Simulation summary

compound & space group & case & functional & remark & result \\
\hline
Co$_{6}$Cu$_{2}$AgAl$_{6}$ & Fmmm, No. 69 & - & r²SCAN & - & density of states within about 0.4 eV of the Fermi level 0.582 states/eV per atom; spin polarisation near the Fermi level -51.50 %; largest spin moment on one atom 1.491 μB \\
PbCaZnS$_{3}$ & Cmcm, No. 63 & - & PBEsol & - & mean electron effective mass 0.36 m_e \\
VCu3 & Pmmn & - & PBEsol & without LO-TO splitting & highest zone-center phonon frequency 284 cm-1 \\
Ni$_{4}$AgAl$_{3}$ & P4/mmm, No. 123 & - & PBEsol & - & volume 12.2 Å³/atom \\
LaCr2SiGeC & P4mm & - & PBEsol & - & formation energy -0.46 eV/atom \\
Ba$_{2}$IrCuGa$_{4}$ & Amm2, No. 38 & - & SOGGA & doubtful: it includes the strain energy of another functional's geometry & formation energy -0.42 eV/atom \\
CaCdC$_{2}$O$_{6}$ & R$\bar{3}$, No. 148 & at the lattice parameters of CaMgC$_{2}$O$_{6}$ & DD-r2SCANH & - & calculated smallest direct gap 9.196 eV \\
C$_{20}$F$_{18}$N$_{4}$ & P$\bar{1}$, No. 2 & - & r2SCAN+D3(BJ) & - & formation energy -0.81 eV/atom \\
SnSi$_{2}$O$_{6}$ & C222, No. 21 & (001) in-plane biaxial strain of +1.2% & r²SCAN & doubtful & hole mass (harmonic mean over directions) 2.043 m_e \\
HfTi$_{4}$C$_{5}$ & R$\bar{3}$m, No. 166 & +3% [11$\bar{2}$0] uniaxial strain & PBEsol & - & density of states within about 0.2 eV of the Fermi level 0.157 states/eV per atom; energy relative to the unstrained cell 12.33 meV/atom; uniaxial stress, positive in tension 12.47 GPa \\
Ca$_{2}$NiAu$_{3}$Ga$_{4}$ & P$\bar{4}$m2, No. 115 & - & r²SCAN & - & density of states within about 0.2 eV of the Fermi level 0.426 states/eV per atom \\
Ba$_{2}$HfSTe$_{2}$Se & Immm, No. 71 & (010) in-plane biaxial strain of -0.8% & PBEsol & - & volume 31.1 Å³/atom \\
GaAlPAs & Pmm2, No. 25 & at 3 GPa & evGW0@r2SCAN & - & calculated smallest direct gap 2.172 eV \\
Zn$_{3}$GaFeO$_{6}$ & R3m, No. 160 & - & PET-OMat-S (machine-learned potential) & - & volume 11.8 Å³/atom \\
VMnIrNi & Pmmm, No. 47 & - & PBEsol & doubtful & volume 12.0 Å³/atom \\
Co$_{2}$Ru$_{4}$Ni$_{6}$Cu$_{3}$ & C2/m, No. 12 & -2.25% [010] uniaxial strain & HSE12 & - & density of states within about 0.4 eV of the Fermi level 0.347 states/eV per atom; spin polarisation near the Fermi level 1.95 %; largest spin moment on one atom 2.411 μB \\